DFT results

Crystal	Symmetry	Case	Functional	Result	expt.
Sc2MoAl5	I4mm	-	DFT (PBEsol)	formation energy -0.34 eV atom⁻¹	-
Re2N	P6_3/mmc	-	r2SCAN+rVV10	formation energy -0.10 eV atom⁻¹	Re2N (phase not stated): formation enthalpy = 1 kcal/mol (298 K)
D022 TiAl3	-	-	HSE06 hybrid DFT	lowest Γ-point phonon frequency excluding acoustic modes (imaginary reported as negative) 207.9 cm-1	-
rocksalt CaO	-	+2% (110) biaxial strain, out-of-plane dimension fixed	r2SCAN meta-GGA	E_strain 8.883 meV atom⁻¹; average in-plane stress (tensile positive) 5.252 GPa	-